Computed values

[scalar-relativistic CCSD(T)] beryllium–bismuth neutral-atom pair in isolation, lowest potential curve found, separated-atom asymptote set to zero (remark: not checked against measurements): interaction energy (0.3 Å apart) = 2208.8 eV, interaction energy (0.35 Å apart) = 1516.3 eV, interaction energy (0.4 Å apart) = 1072.5 eV, interaction energy (0.45 Å apart) = 782.5 eV, interaction energy (0.5 Å apart) = 586.6 eV, interaction energy (0.6 Å apart) = 347.5 eV
[DFT-r2SCAN] H interstitial in amorphous In-Zn-O (In:Zn = 1:2), in charge state -1, bonded as H–O(Zn)3 with O–Zn distances 2.01, 2.12, 2.18 Å, next O 1.76 Å from H (remark: a learned potential made the glass; this method's wavenumbers just missed their lab check): harmonic O-H stretch wavenumber = 3345 cm-1, O-H bond length = 0.983 Å, Bader charge of H = 0.59 e
[r2SCAN-D4/SMD//B3LYP-D4 with no outer waters] aqueous conversion of [Fe(OH)3(H2O)]⁻ (distorted tetrahedral, quintet) to [Fe(OH)3]⁻ (trigonal planar, quintet), water in the balanced reaction taken as liquid (remark: not checked against measurements): standard Gibbs energy change at 25 °C = -29.2 kJ/mol
[optB88-vdW//r2SCAN+rVV10] bare W(110), reaction SiH2(NEt2)2 → SiH(NEt2)2* + H* (SiH2(NEt2)2 = bis(diethylamino)silane) at a full inhibitor layer of (dimethylamino)trimethylsilane (bound by SiMe3(NMe2) → SiC5H14N* + ½ H2; 2.0 per nm²), 1.48 nm² cell (remark: not checked against measurements; the inhibitors move aside, over an unknown barrier; the top may be a constrained point on the way into the layer): transition-state energy (relative to the separated reactants) = -0.26 eV, shift of the transition-state energy by the inhibitor (inhibited less uninhibited surface, each at its best site) = 3.04 eV
[transition-state theory on r2SCAN-D4//PBE0-D3(BJ)] gas-phase reaction AlMe3 + HF → AlMe2F + CH4 (remark: not checked against measurements; the reactants first form a complex; the barrier from the reactants' complex may be much higher): log10 of the rate per molecule in s⁻¹ under 100 Pa of the co-reactant (300 °C) = 6.5, log10 of the rate per molecule in s⁻¹ under 100 Pa of the co-reactant (400 °C) = 6.0
[DD-PBE0] F_O defect in amorphous InGaZnO4, O site with d(O–Ga) = 1.84 Å, d(O–Zn) = 1.96 Å, d(O–In) = 2.19 Å in the defect-free cell (remark: a learned potential made the glass; not checked against measurements; one site in one model): transition level below conduction band (+1/-1) = -0.90 eV
[r2SCAN-D4//ωB97X-D3(BJ)] the gas-phase dissociative ionization e⁻ + GaMe2(tBu) → GaMe2⁺ + tBu + 2 e⁻ (remark: not checked against measurements): thermochemical threshold energy at 0 K = 8.42 eV
[DFT-HSE06] wurtzite gallium(III) nitride, migration of the Pd interstitial, path: the lowest for long-range travel within one plane, charge 0 (remark: not checked against measurements): lowest principal value of the saddle's elastic dipole less the ground state's orientation average (positive if it expands the crystal) = -4.7 eV, middle principal value of the saddle's elastic dipole less the ground state's orientation average (positive if it expands the crystal) = -3.1 eV, highest principal value of the saddle's elastic dipole less the ground state's orientation average (positive if it expands the crystal) = 2.0 eV